Calculated properties

With r²SCAN+rVV10, we obtain for CuTeSeBr in P21/c (temperature: 300) a maximum directional lattice thermal conductivity at 300 K from the Boltzmann transport equation with r2SCAN of 1.58 W m-1 K-1, a κL (avg., isotopically pure, 300 K, r2SCAN-BTE) of 1.10 W m-1 K-1, a 4ph scattering rate Γ_4ph normalised by the total rate for heat-carrying modes at 300 K (BTE with r2SCAN force constants) of 9.9 %, a phonon mean free path at 50% cumulative lattice thermal conductivity at 300 K (BTE, r2SCAN) of 23.8 nm, an a-axis lattice thermal conductivity at 300 K (r2SCAN, phonon BTE) of 1.58 W m-1 K-1 and a component of the lattice thermal conductivity tensor along b at 300 K (DFT-r2SCAN, BTE) of 1.12 W m-1 K-1.
Calculations on GaIn4N5 in P21 with r²SCAN+rVV10 yield a mean atomic volume of 14.5 Å^3/atom.
With r²SCAN, we obtain for Al5C3N in P63/mmc a maximum directional lattice thermal conductivity at 300 K from the Boltzmann transport equation with r2SCAN of 16.07 W m-1 K-1.
Calculations on BaCsO20Rb5Si8 in Pc with HSE yield a calculated energy band gap of 5.96 eV.
Calculations on Ge2O2PtRb6S6 in P-1 with HSE yield a calculated energy band gap of 3.22 eV.
Measurements on NbO2 (I41/a) find a density of 5.9 g/cm³ (single crystal, 293 K). Measurements on NbO2 (tetragonal, I41/a) find a cohesive energy of 6.9272 eV per atom (0 K). With r²SCAN+rVV10, we obtain for NbO2 in P21/c a crystal density of 5.90 g/cm3, an energy relative to the most stable decomposition products of 31 meV/atom, a cohesive energy (E_coh) of 6.94 eV/atom and a density of states at the Fermi level of 0.39 per eV per atom.
Calculations on OSSi in I41/a with r²SCAN yield a magnetic moment per atom of 0.00 μB per atom.
Calculations on CmTiMoO6 in Pna21 with r²SCAN+U yield an enthalpy of formation of -2.94 eV/atom.